Simulation summary

| Formula | Space group | measured | Method | Energy of formation [eV/atom] |
|---|---|---|---|---|
| CuAl2 | #141 | CuAl2 (I4/mcm): formation enthalpy = -9.75 kcal/mol (298 K) | r2SCAN | -0.09 |